Simulation summary

Ni3IrGa2 (P2/m)
functional: DFT-r2SCAN
mean atoms-in-molecules (AIM) charge on Ni: -0.09 e
mean atoms-in-molecules (AIM) charge on Ir: -0.61 e
mean atoms-in-molecules (AIM) charge on Ga: 0.44 e

CeRhIn (P-62m)
functional: DFT-r2SCAN
mean atoms-in-molecules (AIM) charge on Ce: 1.38 e
mean atoms-in-molecules (AIM) charge on Rh: -1.33 e
mean atoms-in-molecules (AIM) charge on In: -0.05 e

NaClO2·3H2O (P-1)
functional: r2SCAN+rVV10
mean atoms-in-molecules (AIM) charge on Na: 0.89 e
mean atoms-in-molecules (AIM) charge on H: 0.62 e
mean atoms-in-molecules (AIM) charge on Cl: 0.98 e
mean atoms-in-molecules (AIM) charge on O: -1.12 e

monoclinic Pt2 Zn1 (P2/m, monoclinic)
functional: DFT-r2SCAN
mean atoms-in-molecules (AIM) charge on Pt: -0.36 e
mean atoms-in-molecules (AIM) charge on Zn: 0.71 e

tetragonal Ba1 Li2 Se4 Sn1 (I-42m, tetragonal)
functional: r2SCAN+rVV10
mean atoms-in-molecules (AIM) charge on Li: 0.89 e
mean atoms-in-molecules (AIM) charge on Ba: 1.48 e
mean atoms-in-molecules (AIM) charge on Sn: 1.31 e
mean atoms-in-molecules (AIM) charge on Se: -1.14 e

YMgPt4 (F-43m)
functional: DFT-r2SCAN
mean atoms-in-molecules (AIM) charge on Y: 1.81 e
mean atoms-in-molecules (AIM) charge on Mg: 1.58 e
mean atoms-in-molecules (AIM) charge on Pt: -0.85 e

monoclinic Cd1 Ge1 O5 Pb1 (C2/c, monoclinic)
functional: DFT-r2SCAN
mean atoms-in-molecules (AIM) charge on Pb: 2.23 e
mean atoms-in-molecules (AIM) charge on Cd: 1.39 e
mean atoms-in-molecules (AIM) charge on Ge: 2.44 e
mean atoms-in-molecules (AIM) charge on O: -1.21 e

monoclinic Al3 Cu1 La3 (C2/m, monoclinic)
functional: DFT-r2SCAN
mean atoms-in-molecules (AIM) charge on La: 1.05 e
mean atoms-in-molecules (AIM) charge on Cu: -1.30 e
mean atoms-in-molecules (AIM) charge on Al: -0.62 e